Computed values

| compound | symmetry | case | method | remark | result |
|---|---|---|---|---|---|
| bare TiN(100) | - | reaction [CH3O]* + RuCp2 → C5H5* + [CH3O]Ru(C5H5)* (RuCp2 = bis(cyclopentadienyl)ruthenium) at a full inhibitor layer of trimethoxy(propyl)silane (bound by Si(nPr)(OMe)3 → SiC5H13O2* + CH3O*; 1.7 per nm²), less one molecule per cell,, 1.78 nm² cell | optB88-vdW//r²SCAN+rVV10 | not checked against measurements; from a constrained structure, not a true saddle; the constraint may raise the top | TS energy relative to separated reactants 2.65 eV; energy barrier with respect to the adsorbed state 3.68 eV |
| amorphous SiO<sub>2</sub> surface bearing 4.1 OH groups per nm² | - | H2O adsorbed on a full inhibitor layer of butylphosphonic acid (bound by BuPO3H2 + OH* → PC4H10O3* + H2O; 3.4 per nm²), lateral cell area: 1.45 nm² | transition-state theory on rev-vdW-DF2//r²SCAN+rVV10 | r2SCAN+rVV10 missed its lab check on layers' densities and losses; one patch of a glass that a learned potential made; the slab has a lower form | Arrhenius activation energy for molecular desorption (250 °C) 0.77 eV; log10 of the first-order rate constant for molecular desorption in s⁻¹ at 150 °C 6.9; log10 of the first-order rate constant for molecular desorption in s⁻¹ at 250 °C 8.7; log10 of the first-order rate constant for molecular desorption in s⁻¹ at 350 °C 9.9; log10 of the first-order rate constant for molecular desorption in s⁻¹ at 450 °C 10.7 |
| Ru(0001) (clean surface) | - | ordered monolayer of the thiol C12H26S (R-SH → RS* + ½ H2, R = dodecyl), 3.97 molecules/nm², 1 per cell | BEEF-vdW on rev-vdW-DF2 geometries | this kind of calculation missed its lab check; such changes were mostly too negative | ΔWF upon coating -1.35 eV |
| NH<sub>2</sub>* adlayer on Si-terminated ZrSi<sub>2</sub>(021) (cell axes c < a < b) | - | simulation cell of 0.92 nm² in the surface plane | r²SCAN+rVV10//rev-vdW-DF2 | not checked against measurements | ΔE<sub>f</sub> per adsorbate at 1.1 nm^-2 vs. NH<sub>3</sub>(g) and H<sub>2</sub>(g), mean -1.60 eV; ΔE<sub>f</sub> per adsorbate at 4.4 nm^-2 vs. NH<sub>3</sub>(g) and H<sub>2</sub>(g), mean -1.09 eV; ΔE<sub>f</sub> per adsorbate at 6.6 nm^-2 vs. NH<sub>3</sub>(g) and H<sub>2</sub>(g), mean -0.87 eV |
| monoclinic gallium(III) oxide | - | interstitial As (As<sub>i</sub>) | DD-RSH-CAM | a lower state may be missing; the host's gap may be too wide; this method missed its lab check | trap level E<sub>t</sub> − E<sub>v</sub> (3+/1+) 3.95 eV; trap depth E<sub>c</sub> − E<sub>t</sub> (3+/1+) 1.79 eV; trap level E<sub>t</sub> − E<sub>v</sub> (1+/1−) 4.47 eV; trap depth E<sub>c</sub> − E<sub>t</sub> (1+/1−) 1.27 eV |
| clean Ir(111) surface after uptake of 15.7 N atoms/nm² | - | reaction NH3(g) → N(surface) + 3/2 H2(g), lateral cell area of 0.76 nm² | r²SCAN+rVV10 | this method missed its lab check; a rebuilt layer, which a real surface needn't reach | mean reaction energy between zero coverage and this coverage 1.65 eV |
| initial complex formed between CuCl and H<sub>2</sub>O in the gas phase before the oxidative-addition step that yields CuH(OH)Cl | - | multiplicity: singlet | ωB97X-D3(BJ) | - | entropy minus the summed entropies of the isolated reactants, all at 1 bar and 298 K -122.7 J/(mol K); net Hirshfeld charge on the first reactant moiety -0.20 e |
| monolayer GeS in the SnS structure | - | -2% uniaxial armchair strain, no in-plane Poisson relaxation, optimization started from the polar phase | LDA | not checked against measurements | unit-cell length along the armchair direction 3.885 Å; zigzag-direction cell parameter 3.715 Å; thickness t between the top and bottom planes of atoms 2.39 Å; polar displacement of the metal atoms along the armchair direction 0.269 Å; 2D electric polarization in the plane of the sheet 323 pC/m; effective charge per metal atom averaged over the polar displacement 5.4 e |
| amorphous indium zinc oxide (In:Zn = 1:1 in atomic ratio) with interstitial oxygen | - | at a site where it rests at charge 0 as a peroxide ion, with O bonded to Zn at 2.04 Å, In at 2.19 Å, In at 2.21 Å, and O bonded to Zn at 2.16 Å, In at 2.23 Å | HSE06 (relaxed in HSE06) | a learned potential made the glass; not checked against measurements, and a related check on crystals missed; one site in one model | trap depth E<sub>c</sub> − E<sub>t</sub> (0/1−) 0.54 eV; trap depth E<sub>c</sub> − E<sub>t</sub> (1−/2−) 0.70 eV; trap level E<sub>t</sub> − E<sub>v</sub> (0/2−) 1.39 eV; trap level E<sub>t</sub> − E<sub>v</sub> (0/1−) 1.47 eV; trap level E<sub>t</sub> − E<sub>v</sub> (1−/2−) 1.32 eV |
| Al cluster with 6 atoms on Cu(111) | - | unreacted on the surface | r²SCAN+rVV10 | this method missed its lab check; a larger cell may hold a lower, longer shape | energy of the heaped or upright form less the flat-lying form 1.12 eV |
| β-silicon nitride | P6<sub>3</sub>/m | interstitial Au (Au<sub>i</sub>), most stable geometry for each charge state | HSE06 | the supercell may bias an open shell's anisotropy; not checked against measurements | rate of change of formation energy with (001) in-plane biaxial tensile strain at charge 0 -181 meV/%; dE_f/dε (uniaxial stress ∥ [100], tensile ε > 0, q = 0) -52 meV/% |
| the gas-phase dissociation SiH2Et → SiHEt + H | - | - | ωB97M-V//ωB97X-D3(BJ) | not checked against measurements | bond dissociation energy (BDE) at 0 K 2.75 eV |
| gas-phase GaF<sub>3</sub> + Si<sub>2</sub>H<sub>6</sub> silylation product complex before separation into Ga(SiH<sub>3</sub>)F<sub>2</sub> and SiH<sub>3</sub>F | - | multiplicity: singlet | PBE0-D3(BJ)//ωB97X-D3(BJ) | not checked against measurements | enthalpy relative to the separated reactants at 298 K -128.4 kJ/mol |
| amorphous Si<sub>2</sub>N<sub>2</sub>O slab bearing 1.7 NH<sub>2</sub>, 3.4 OH and 3.4 NH per square nanometer of surface | - | band of the O-H stretch of OH bonded to Si (the higher in wavenumber of 2 such; one mode per cell), lateral cell size 1.2 nm² | GGA-PBEsol | one small patch, and a learned potential made the glass | ⟨d⟩ of the stretching bonds 0.973 Å |
| a-InGaZnO<sub>4</sub> model prepared by cooling at 3 K/ps | - | O atom (of a hydroxyl; neighbours Zn at 1.95 Å (which has 4 O), In at 2.17 Å (4 O); H at 0.984 Å; 0.98 Å from the defect) at interstitial H (charge -1; as a hydroxyl; nearest metals Ga at 2.5 Å, Zn at 2.5 Å, In at 2.6 Å, In at 2.6 Å and Zn at 3.3 Å) | HSE06 ΔSCF on r²SCAN geometries | a learned potential made the glass; it may ionize in a larger cell; metals trap two of the electrons, and in HSE06 such forms are almost never as stable as charge +1; without the cell's charged background, about 0.2 eV higher per unit of positive charge | O 1s core-level shift (CLS) from the mean O binding energy in the pristine film -0.07 eV |
| TiSi2 | Cmcm | Ti-Si divacancy | r²SCAN + transition-state theory with r²SCAN vibrations | this method missed its lab check on diffusion in compounds; a lower path may exist | base-10 logarithm of the a-axis defect diffusivity in cm²/s at 300 °C -20.8 |